formula, space group, functional, theoretical largest eigenvalue gap in the neighborhood of the Fermi level [eV], theoretical energy of the lowest unoccupied state relative to the highest occupied state [eV]
Cd7PbS8, "Amm2, orthorhombic", HSE, 1.395, 1.395
hexagonal KLiO4S, -, r²SCAN, 6.114, 6.114
InSeS, P21/c, M05, 3.021, 3.021
AlInTe4Zn, "I-4, tetragonal", GGA-PBEsol, 1.023, 1.023